formula  system  method  remark  result
Si$_{0.5}$Ge$_{0.5}$(100)-(2×1) slab with every dimer atom bonded to a single H  etch step (*Ge)(*GeH)(*Si)SiH + HCl(g) → (*Ge)(*GeH)(*Si)SiCl + H2(g) (HCl replacing H), reactant-state bonds at one Si centre: r(Si–H) = 1.49 Å, r(Si–Si) = 2.36 Å, r(Si–Ge) = 2.40/2.45 Å, cell area = 1.22 nm²  RPBE//r²SCAN+rVV10  r2SCAN+rVV10 missed its lab check on barriers; one random arrangement of the alloy  activation energy from the adsorbed state 1.36 eV; transition state energy with respect to the separated reactants 1.51 eV; transition-state energy relative to the adsorbed products 2.16 eV; overall barrier including desorption (largest rise from any state to a later one) 1.51 eV
(110) surface of silicon with one H atop every top-layer Si atom  etch step (*Si)(*SiH)2SiCl + Cl(g) → (*SiH)2SiCl2 + *Si• (Cl• breaking the Si-Si back bond), 1.25 nm² slab cell  r²SCAN+rVV10  this method missed its lab check on barriers; no saddle was found; semilocal DFT tends to lower or remove radicals' barriers  activation energy from the initial state 0.00 eV